Simulation summary

[PBE0] In4S5Se (C2) (remark: doubtful: the step to a band edge, which was taken from another method's bands, may not hold here): theoretical smallest direct gap = 1.659 eV
[HSE06@PBE] AgAl5Se8 (F-43m), -4.5% (001) biaxial strain: theoretical band gap = 2.0 eV